{"formula": "Pd₅Ag", "sg": "C2/m, No. 12", "case": "biaxial ε_∥ = -2%, (001) plane", "xc": "PBEsol", "volume per atom [Å³/atom]": 14.5}